First-principles data

At the r²SCAN level, CaY$_{5}$Se$_{6}$ (C2/m) shows a formation enthalpy of -2.07 eV atom⁻¹.

At the GGA-PBEsol level, MgLu$_{2}$Ni$_{9}$ (R3m) shows a formation enthalpy of -0.37 eV atom⁻¹.

According to HSE, Cu$_{8}$In$_{6}$Sn$_{6}$Bi$_{3}$Sb (Pm) (remark: doubtful: it includes the strain energy of another functional's geometry) has a formation enthalpy of 0.03 eV atom⁻¹.

According to r²SCAN, Mg4Zn3O7 (I4/mmm) has a formation enthalpy of -2.35 eV atom⁻¹.

At the r²SCAN level, SrCa$_{5}$Pt$_{3}$Li$_{3}$ (Cm) shows a formation enthalpy of -0.53 eV atom⁻¹.

According to mBEEF, YCo$_{2}$Zn (R3m) (remark: doubtful: it includes the strain energy of another functional's geometry) has a formation enthalpy of -0.21 eV atom⁻¹.

According to r2SCAN-L, MgCd$_{2}$SSe$_{2}$ (P3m1) (remark: doubtful: it includes the strain energy of another functional's geometry) has a formation enthalpy of -0.89 eV atom⁻¹.

According to HSE, Ti$_{3}$TaNb (C2/m) (remark: doubtful: it includes the strain energy of another functional's geometry) has a formation enthalpy of 0.08 eV atom⁻¹.

According to BEEF-vdW, V$_{5}$Al (Cmmm) (remark: doubtful: it includes the strain energy of another functional's geometry) has a formation enthalpy of -0.10 eV atom⁻¹.

According to GGA-PBEsol, Mg$_{2}$V$_{3}$O$_{8}$ (C2/m) has a formation enthalpy of -2.54 eV atom⁻¹.

According to GGA-PBEsol, ordered ZrRhSb$_{0.75}$As$_{0.25}$ (P$\bar{4}$3m) has a formation enthalpy of -1.01 eV atom⁻¹.

According to r²SCAN, Y$_{5}$RuCu$_{4}$ (P4/mmm) has a formation enthalpy of -0.28 eV atom⁻¹.

According to vdW-DF2, a 2D slab of ordered In$_{0.5}$Ga$_{0.5}$Se$_{0.75}$Te$_{0.25}$ (Pm) (1 ML) has a formation enthalpy of -0.44 eV atom⁻¹.

At the HSE level, NiAgCu$_{4}$Al$_{2}$ (R3m) (remark: doubtful: it includes the strain energy of another functional's geometry) shows a formation enthalpy of -0.16 eV atom⁻¹.

At the rMS-RPBEl level, ordered Sr$_{3}$In$_{0.5}$Al$_{0.5}$ (I4/mmm) (remark: doubtful: it includes the strain energy of another functional's geometry) shows a formation enthalpy of -0.12 eV atom⁻¹.

At the LDA level, ordered CuHg$_{2}$AlTe$_{1.5}$Se$_{2.5}$ (Pm) (remark: doubtful: it includes the strain energy of another functional's geometry) shows a formation enthalpy of -0.29 eV atom⁻¹.